Simulation summary

r²SCAN gives In5NAs3Sb (space group No. 160) (P = 2 GPa) a unit-cell edge length a of 4.173 angstrom, a lattice parameter c of 51.98 angstrom, a mass density of 5.941 g/cm³, a mean nearest-neighbour distance of 2.496 angstrom, a minimum distance from As to its nearest neighbors of 2.577 angstrom and a longest As–neighbour distance in the first coordination sphere of 2.641 angstrom.

PBEsol predicts that NiP2 (space group Pnnm) has a bulk elastic modulus of 159 GPa.

HSE06 predicts that VAlO4 (space group No. 216) (ε_biax = +1% in the (001) plane) has a calculated smallest direct gap of 5.256 eV, an E_strain of 1.021 meV atom⁻¹ and a direction-averaged in-plane stress σ_ip (positive for tension) of 0.790 GPa.

HSE06 gives D022 Ni3V (strained +3.38% in shear between [100] and [001]) a density of electronic states g(E) within roughly 0.2 eV on either side of the Fermi level of 0.356 states/eV per atom, an average electron speed at the Fermi level of 4.598 10⁵ m/s, an E_strain of 5.397 meV atom⁻¹ and a shearing stress of 4.759 GPa.

PBEsol gives HgCd4S5 (space group No. 119) an effective mass of electrons of 0.08 m0.

SevenNet-0+D3(BJ) (machine-learned potential) predicts that In2Zn2Ag2Se5S (space group No. 1) has a mean atomic volume of 25.4 Å3/atom.

HSE06 predicts that CuYTe2 (space group No. 156) has a mass density of 5.931 g/cm³, a mean nearest-neighbour distance of 2.723 angstrom, a unit-cell edge length a of 4.357 angstrom, a lattice parameter c of 6.941 angstrom and a mean distance between the Te site and its first-shell neighbors of 2.625 angstrom.

PBEsol predicts that NiPdSi4 (space group P4/mmm) (remark: doubtful: the cell and its end members may not have kept one structure) has an E_mix (ref. NiSi2 and PdSi2, both Fm-3m) of 13.47 meV atom⁻¹.